{"compound": "gallium mononitride (GaN)", "space_group": "P6_3mc, hexagonal", "system": "Ga-site Y at a full basal ⟨a⟩ screw dislocation, Burgers vector 1/3⟨11-20⟩, line along ⟨11-20⟩, core structure: shuffle set, in the middle of a six-membered ring, one defect per 12.7 Å of line", "method": "DFT (r2SCAN)", "nearest-neighbour distance of Y in the bulk, charge state 0 [angstrom]": 2.18, "q_Löwdin(Y), bulk, defect charge 0 [e]": 1.07, "relaxation volume Ω_rel in the bulk for charge state 0 [Å^3]": 11.4}